tetragonal Pd2Au (space group I4/mmm, tetragonal), neutral Au-on-Pd antisite, 27-atom cell, Pd-rich / LDA (remark: doubtful: it includes the strain energy of another functional's geometry) / defect formation energy: -0.2 eV
LiNbO2 (space group P63/mmc), Mn substituting for Li, 25% Mn / r2SCANh (remark: doubtful) / calculated largest gap near E_F: 0.524 eV / calculated E_LUMO − E_HOMO: 0.524 eV
monoclinic Fe5Co3B8 (space group Pm, monoclinic), neutral vacant Fe site (site 3 of 5), 32-atom cell / GGA-PBEsol / DOS near E_F (about ±0.4 eV): 0.665 states/eV per atom / spin polarisation of the electronic states near the Fermi level: -44.42 % / total spin moment per cell: 8.425 μB / largest local spin magnetic moment μ_spin: 0.999 μB
tetragonal titanium orthosilicate (space group P-421m, tetragonal) / r2SCAN+D3(BJ)-ATM / average volume per atom: 9 Å³ per atom
tetragonal Rh2Pd(100) (space group I4/mmm, tetragonal), 6.7 Å film / r²SCAN / E_surf: 2.3 J m-2
orthorhombic Y5SbBi4(100) (space group Immm, orthorhombic), 8.8 Å film / SevenNet-l3i5 (machine-learned potential) / E_surf: 0.9 J m-2
rhombohedral ordered Sn0.1Si0.4Ge0.5 (space group R3m, rhombohedral) / vdW-DF3-opt2 / DOS near E_F (about ±0.4 eV): 0.077 states/eV per atom
monoclinic barium stannate(010) (space group C2/c, monoclinic), 10.4 Å film / mBEEF / electron affinity (EA): 2.5 eV; vs observed: BaSnO3 (Pm-3m): electron affinity = 3.91 eV
SrPdMnGe2 (space group I-4m2) / GGA-PBEsol / transverse acoustic velocity v_T in polycrystalline form: 2.466 km/s / θ_D^el: 306.2 K
rhombohedral Au2SnSb2 (space group R-3m, rhombohedral) / MS-B86bl (remark: doubtful: it includes the strain energy of another functional's geometry) / formation energy per atom: -0.1 eV atom⁻¹
Ag3AsO4 (space group P-1), neutral As interstitial, 32-atom cell, from the pure elements / AM05 (remark: doubtful: it includes the strain energy of another functional's geometry) / defect formation energy: 1.5 eV
K3NaMo2O8 (space group P-3m1), neutral F interstitial, 42-atom cell / MS0 / total spin moment per cell: 1 μB / largest local spin magnetic moment μ_spin: 0.611 μB
tetragonal In4Ga3N7 (space group I-4m2, tetragonal) / MACE-MPA-0 (machine-learned potential) / elastic tensor component C44: 80.89 GPa / ν (Hill average): 0.296 / H_V (empirical estimate): 8.878 GPa
Ni3Co2Pt (space group Pm) / r²SCAN / magnetic moment: 1.1 Bohr magnetons per atom
monoclinic ordered In0.375Ga0.625P (space group Cm, monoclinic), substitutional Si on the Ga site (site 2 of 5), 1 in 15 / HSE06 (remark: doubtful) / calculated largest gap near E_F: 1.165 eV / total spin moment per cell: 0.500 μB / largest local spin magnetic moment μ_spin: 0.031 μB
tetragonal YMnPt6 (space group P4/mmm, tetragonal), substitutional Ag on the Pt site (next to 4 Mn and 8 Pt), 1 in 24 / PBEsol+DMFT / largest local d moment surviving at long times in the paramagnet: 4.081 μB / largest unscreened (instantaneous) d-shell local moment: 4.168 μB
tetragonal CrSnO4(100) (space group I-4m2, tetragonal), 3.8 Å film / BEEF-vdW / electron affinity (EA): 6.2 eV
monoclinic ordered HfS0.5Te1.5 (space group C2/m, monoclinic) / LDA / DOS near E_F (about ±0.4 eV): 0.241 states/eV per atom
tetragonal NbMo2CrN2 (space group P4mm, tetragonal) / PBEsol+DMFT / largest local d moment surviving at long times in the paramagnet: 2.053 μB / largest unscreened (instantaneous) d-shell local moment: 2.637 μB
Hf2NbSnS8 (space group P2/m) / r2SCAN+D3(BJ) / cell length a: 5.875 Å / lattice parameter b: 3.559 Å / lattice constant c: 12.52 Å
trigonal Cd3STe2 (space group P3m1, trigonal), substitutional Bi on the S site, 1 in 4 / SCAN (remark: doubtful) / total spin moment per cell: 0.008 μB / largest local spin magnetic moment μ_spin: 0.001 μB
YNi4As2 (space group P42/mnm), neutral Y vacancy, 28-atom cell / r²SCAN / DOS near E_F (about ±0.4 eV): 0.777 states/eV per atom
orthorhombic MgCdSSe(100) (space group Pmn21, orthorhombic), 8.3 Å film / GGA-PBEsol / valence band maximum below the vacuum level: 6.2 eV
SrMnZrN3, (110) thin film, about 9 Å thick (on the ordered crystal's own axes), with Ca for the outermost Sr / HSE06 (remark: doubtful) / electron affinity (EA): 2.7 eV